| crystal | space group | case | theory | remark | result |
|---|---|---|---|---|---|
| triclinic AlCo2Cu4 | P1 | - | PBEsol | - | net spin moment 0.33 Bohr magnetons per atom |
| Hf6Zn4CdSi | Cmmm | - | HSE06 | - | average volume per atom 18.4 A^3/atom |
| monoclinic Ag2InSeS2 | Cc | +1% (001) biaxial strain | MACE-MPA-0 (machine-learned potential) | - | E(ε) − E(0) 1.041 meV/atom; average in-plane normal stress (+ tensile, − compressive) 0.647 GPa |
| Nb2Co2SiGe | P-4m2 | +2.4% uniaxial strain along [001] | MS-PBEl | doubtful | harmonic mean of the directional hole effective masses 0.589 m_0 |